DFT results

DFT (r2SCAN) predicts that calcite-type GaBO3 [R-3c] has a percent change in lattice parameter a per 1% change in volume of 0.24 and a Δc/c_0 in percent at a ΔV/V_0 of 1% of 0.51.

DFT (r2SCAN) predicts that double perovskite La₂MgO₆Rh has a percent change in lattice parameter a per 1% change in volume of 0.22, a Δb/b (%) per 1% ΔV/V of 0.48 and a Δc/c_0 in percent at a ΔV/V_0 of 1% of 0.29.

r²SCAN+rVV10 predicts that AuGaSe2 [P42/m] has a percent change in lattice parameter a per 1% change in volume of 0.45 and a Δc/c_0 in percent at a ΔV/V_0 of 1% of 0.11.

DFT (r2SCAN) predicts that ScFe6Sn6 [P6/mmm] has a percent change in lattice parameter a per 1% change in volume of 0.35 and a Δc/c_0 in percent at a ΔV/V_0 of 1% of 0.30.

DFT (r2SCAN) predicts that chalcopyrite silver aluminum selenide has a percent change in lattice parameter a per 1% change in volume of 0.29 and a Δc/c_0 in percent at a ΔV/V_0 of 1% of 0.43.

r²SCAN+rVV10 predicts that monoclinic bismuth copper oxide BiCuO₂ [P2₁/m] has a percent change in lattice parameter a per 1% change in volume of 0.22, a Δb/b (%) per 1% ΔV/V of 0.16 and a Δc/c_0 in percent at a ΔV/V_0 of 1% of 0.41.

DFT (r2SCAN) gives ilmenite-type magnesium metagermanate [R3̄] a percent change in lattice parameter a per 1% change in volume of 0.28 and a Δc/c_0 in percent at a ΔV/V_0 of 1% of 0.43.

DFT (r2SCAN) gives Sr3Ga3TaSi2O14 [P321] a percent change in lattice parameter a per 1% change in volume of 0.39 and a Δc/c_0 in percent at a ΔV/V_0 of 1% of 0.23.

DFT (r2SCAN) gives Cu2SiSeS2 [Imm2] a percent change in lattice parameter a per 1% change in volume of 0.33, a Δb/b (%) per 1% ΔV/V of 0.32 and a Δc/c_0 in percent at a ΔV/V_0 of 1% of 0.35.

r²SCAN+U predicts that DyMnO3 [Pnma] has a percent change in lattice parameter a per 1% change in volume of 0.43, a Δb/b (%) per 1% ΔV/V of 0.21 and a Δc/c_0 in percent at a ΔV/V_0 of 1% of 0.36.

r²SCAN+U predicts that monoclinic strontium manganese molybdenum oxide Sr₂MnMoO₆ [P2₁/c] has a percent change in lattice parameter a per 1% change in volume of 0.29, a Δb/b (%) per 1% ΔV/V of 0.38 and a Δc/c_0 in percent at a ΔV/V_0 of 1% of 0.31.

r²SCAN+U predicts that alpha-Cr₂O₄Sr (remark: In frozen waves, with the same functional and other k-points, the mode nearest to the one at 294 cm⁻¹ lies at 282, so that frequency is doubtful; In frozen waves, with the same functional and other k-points, the mode nearest to the one at 295 cm⁻¹ lies at 282, so that frequency is doubtful) has a percent change in lattice parameter a per 1% change in volume of 0.36, a Δb/b (%) per 1% ΔV/V of 0.34 and a Δc/c_0 in percent at a ΔV/V_0 of 1% of 0.30.

DFT (r2SCAN) predicts that tetragonal barium gadolinium oxide Ba₃Gd₂O₇ [I4/mmm] has a percent change in lattice parameter a per 1% change in volume of 0.34 and a Δc/c_0 in percent at a ΔV/V_0 of 1% of 0.32.

r²SCAN+rVV10 predicts that orthorhombic BTa₄Te₈ [Pbam] has a percent change in lattice parameter a per 1% change in volume of 0.70, a Δb/b (%) per 1% ΔV/V of 0.13 and a Δc/c_0 in percent at a ΔV/V_0 of 1% of 0.17.

DFT (r2SCAN) gives CaCo2Ga3 [Cmcm] a percent change in lattice parameter a per 1% change in volume of 0.49, a Δb/b (%) per 1% ΔV/V of 0.29 and a Δc/c_0 in percent at a ΔV/V_0 of 1% of 0.22.

DFT (r2SCAN) gives rhombohedral BiAlO3 [R3c] a percent change in lattice parameter a per 1% change in volume of 0.27 and a Δc/c_0 in percent at a ΔV/V_0 of 1% of 0.46.

DFT (r2SCAN) predicts that Ga2Hf5N3 [R-3m] has a percent change in lattice parameter a per 1% change in volume of 0.32 and a Δc/c_0 in percent at a ΔV/V_0 of 1% of 0.37.

DFT (r2SCAN) predicts that Ca3Ni7B2 [R-3m] has a percent change in lattice parameter a per 1% change in volume of 0.34 and a Δc/c_0 in percent at a ΔV/V_0 of 1% of 0.31.

DFT (r2SCAN) gives trigonal intermetallic Ni₂In₃ [P3̄m1] a percent change in lattice parameter a per 1% change in volume of 0.35 and a Δc/c_0 in percent at a ΔV/V_0 of 1% of 0.29.

DFT (r2SCAN) gives orthorhombic titanium ruthenium oxide Ti₃RuO₈ [Immm] (remark: In frozen waves, with the same functional and other k-points, the mode nearest to the one at 33i cm⁻¹ lies at 15i, so that frequency is doubtful) a percent change in lattice parameter a per 1% change in volume of 0.23, a Δb/b (%) per 1% ΔV/V of 0.39 and a Δc/c_0 in percent at a ΔV/V_0 of 1% of 0.38.

r²SCAN+rVV10 gives tetragonal Ga₂Se₂Te [I4₁md] a percent change in lattice parameter a per 1% change in volume of 0.29 and a Δc/c_0 in percent at a ΔV/V_0 of 1% of 0.42.

DFT (r2SCAN) predicts that calcite-type aluminum orthoborate has a percent change in lattice parameter a per 1% change in volume of 0.26 and a Δc/c_0 in percent at a ΔV/V_0 of 1% of 0.48.

DFT (r2SCAN) gives hexagonal niobium selenide Nb₃Se₄ [P6₃/m] a percent change in lattice parameter a per 1% change in volume of 0.46 and a Δc/c_0 in percent at a ΔV/V_0 of 1% of 0.07.

r²SCAN+rVV10 predicts that rhombohedral TaS₂ (tantalum disulfide) [R3̄m] has a percent change in lattice parameter a per 1% change in volume of 0.13 and a Δc/c_0 in percent at a ΔV/V_0 of 1% of 0.74.